Simulation summary

crystal & symmetry & system & functional & remark & result \\
\hline
Al$_{7}$Zn$_{2}$Y$_{3}$ & R$\bar{3}$m & - & r2SCAN+SOC & doubtful & density of states within about 0.4 eV of the Fermi energy 0.313 states/eV per atom \\
Fe$_{2}$NbTi$_{3}$ & P4/mmm & - & MACE-MPA-0 (machine-learned potential) & - & bulk modulus B$_{0}$ 166 GPa \\
CoNiCu & P4mm & - & SCAN+rVV10 & - & density of states within about 0.2 eV of the Fermi energy 0.769 states/eV per atom; spin polarization near the Fermi level -61.22 %; maximum local spin moment 1.918 μB \\
Ru$_{6}$CaP$_{4}$ & P$\bar{6}$m2 & point defect N$_{\mathrm{i}}^{×}$, 33-atom supercell, referenced to the pure elements & r²SCAN & - & defect formation enthalpy ΔH$_{f}$ 1.78 eV \\
Mo3S3Se2Te & P3m1 & neutral Te interstitial, 36-atom cell & r2SCAN+D3(BJ) & - & maximum change in position of a host atom 3.449 angstrom \\
Hg$_{3}$CdS$_{4}$ & I$\bar{4}$2m & point defect Cu$_{\mathrm{Cd}}$, 1-in-4 replacement & HSE06 & - & calculated largest spacing between adjacent energy levels near the Fermi level 0.626 eV; calculated E$_{LUMO}$ − E$_{HOMO}$ 0.000 eV \\
Pt$_{2}$La$_{2}$Ca(100) surface & P4/mbm & 11.9-Å-thick slab & PBEsol & - & surface energy per unit area 1.05 J/m2 \\
Cu$_{4}$Ni$_{5}$Co & P4/mmm & - & PBEsol & - & net magnetic moment μ 0.29 Bohr magnetons per atom \\
PdTe & R-3m & As substituting for Te, 1 in 14 & HSE06 & doubtful: it includes the strain energy of another functional's geometry & substitution energy E$_{sub}$ 0.51 eV \\
Ga$_{2}$Ir$_{3}$La$_{3}$ & P2$_{1}$/m & point defect V$_{\mathrm{Ir}}^{×}$ (8-fold site), periodic cell with 32 atoms & r2SCAN+SOC & - & density of states within about 0.4 eV of the Fermi energy 0.660 states/eV per atom \\
Ni$_{5}$Ru$_{4}$V$_{4}$(100) surface & I4/m & 13.8-Å-thick slab & r²SCAN & - & density of states within about 0.2 eV of the Fermi energy 0.878 states/eV per atom \\
epsilon-InSe & P-6m2 & Sc substituting for Se (site 2 of 2), 1 in 16 & rVV10 & doubtful & total spin magnetic moment of the cell 0.333 μB; maximum local spin moment 0.133 μB \\
NiZr$_{4}$S$_{8}$ & C2/m & - & HSE06 & - & density of states within about 0.4 eV of the Fermi energy 0.219 states/eV per atom \\
PtSe & P4$_{2}$/m & point defect Ne$_{\mathrm{i}}^{×}$, Se-rich environment, 32 atoms per supercell & PET-MAD-S 1.6 (machine-learned potential) & - & defect formation enthalpy ΔH$_{f}$ 2.72 eV \\
VMo$_{3}$Se$_{8}$ & P$\bar{6}$m2 & point defect Cr$_{\mathrm{Mo}}$ (site 2 of 2), 1-in-9 replacement & rVV10 & - & density of states within about 0.4 eV of the Fermi energy 0.184 states/eV per atom; spin polarization near the Fermi level -23.36 %; total spin magnetic moment of the cell 2.814 μB; maximum local spin moment 0.921 μB \\
PtSSe & Pm & - & r2SCAN+D3(BJ) & - & cell volume per atom 19.9 Å³ per atom \\
V$_{2}$Pb$_{2}$SrO$_{8}$ & R$\bar{3}$m & - & WC & doubtful: it includes the strain energy of another functional's geometry & formation energy -2.36 eV/atom \\
Ru$_{2}$NbTa$_{3}$ & Amm2 & - & vdW-DF3-opt2 & doubtful: the average over energy may be far from the value at the Fermi level itself, and can even change the other way & density of states within about 0.4 eV of the Fermi energy 0.830 states/eV per atom \\
Ag$_{3}$RbTe$_{2}$ & C2/m & - & PBEsol & - & bulk modulus B$_{0}$ 13 GPa \\
Mn$_{3}$Sb$_{2}$ & R$\bar{3}$m & - & PBEsol & - & density of states within about 0.2 eV of the Fermi energy 0.589 states/eV per atom; spin polarization near the Fermi level -25.01 %; isotropic shear modulus μ (Hill approximation) 67.55 GPa; E$_{Hill}$ 172.4 GPa; single-crystal elastic constant C11 263.4 GPa; single-crystal elastic constant C12 103.8 GPa \\
Ta$_{2}$CuO$_{6}$ & Immm & - & PBEsol+DMFT & - & maximum PM-phase persistent d-shell moment 0.847 μB; largest equal-time local magnetic moment of any d shell 0.940 μB \\
X1-La$_{2}$SiO$_{5}$ & - & point defect Ca$_{\mathrm{La}}$ (8-fold site), 1-in-8 replacement & BLYP & doubtful: it includes the strain energy of another functional's geometry & substitution energy E$_{sub}$ 3.68 eV \\
NiRu$_{4}$Si$_{5}$(100) surface & C2/m & 5.9-Å-thick slab & HISS & - & density of states within about 0.2 eV of the Fermi energy 0.419 states/eV per atom \\
In$_{3}$Se$_{4}$(110) surface & C2/m & 11.4-Å-thick slab & PBEsol & - & surface energy per unit area 0.25 J/m2 \\
Zn$_{5}$Pd$_{6}$Fe(100) surface & C2/m & 6.5-Å-thick slab & HSE06 & - & calculated band gap 0.00 eV \\
Cu$_{5}$Ag$_{2}$Ni & Pmmm & point defect Pt$_{\mathrm{Cu}}$ (next to 2 Ag and 10 Cu), 1-in-20 replacement & r²SCAN & - & unit-cell parameter a 2.689 angstrom; unit cell dimension b 5.353 angstrom; lattice constant c 7.185 angstrom; doped-site bond distance d$_{avg}$, averaged over the 12 nearest neighbours 2.691 angstrom; volume change per atom 0.760 % \\
CoIr(10$\bar{1}$0) surface & P$\bar{3}$m1 & 4.6-Å-thick slab & HISS & doubtful & vacuum work function 5.17 eV \\
Au5Cu4Al & P4/mmm & neutral Au-on-Cu antisite (next to 1 Al, 8 Au and 5 Cu), 40-atom cell & r²SCAN & - & average nearest-neighbor outward relaxation at the defect site 0.056 angstrom; maximum change in position of a host atom 0.216 angstrom \\
Al$_{5}$Ti$_{2}$(100) surface & C2/m & 5.7-Å-thick slab & r²SCAN & - & density of states within about 0.2 eV of the Fermi energy 0.996 states/eV per atom \\
LaYOs4 & F-43m & Sr substituting for Y, 1 in 4 & TM & doubtful: it includes the strain energy of another functional's geometry & substitution energy E$_{sub}$ 2.00 eV \\
Zn$_{2}$RuZr$_{3}$ & P$\bar{3}$m1 & point defect B$_{\mathrm{i}}^{×}$, periodic cell with 36 atoms & r²SCAN & - & maximum change in position of a host atom 0.481 angstrom \\
PdCoY$_{4}$(110) surface & C2/c & 12.7-Å-thick slab & r²SCAN & - & vacuum work function 3.22 eV \\